First-principles data

1. RbBrCl2 (space group R-3m): DFT (PBEsol) bulk modulus B 13 GPa
2. Cs6OTe2 (space group P-3m1): MACE-MPA-0 (machine-learned potential) bulk modulus B 12 GPa
3. LaPtCu4 (space group P-6m2): DFT (PBEsol) bulk modulus B 132 GPa
4. Li2BeSiSe4 (space group I-4): PET-OMAD-S (machine-learned potential) bulk modulus B 42 GPa